Calculated properties

Y3InS6 (space group Cmc21) was studied in r2SCAN meta-GGA, where its density ρ equals 4.032 g/cm3, its avg. NN distance rNN equals 2.578 Å, its cell parameter a equals 10.72 Å, its b equals 13.38 Å, its cell length c equals 6.590 Å and its average Y-site bond length (7 nearest neighbors) equals 2.823 Å.
Y₄SiO₈ (space group C2/m, monoclinic) (at a pressure of 1.5 GPa) was studied in DFT (PBEsol), where its calculated min. direct gap equals 3.624 eV.
VSi4C4Sn (space group Cm) was studied in DFT (PBEsol), where its ΔHf equals 0.2 eV atom⁻¹.
Within HSE06 hybrid DFT, Fe₆GaGe₂ (space group P6̄2m, hexagonal) is found to have a magnetic moment of 1.9 μB per atom.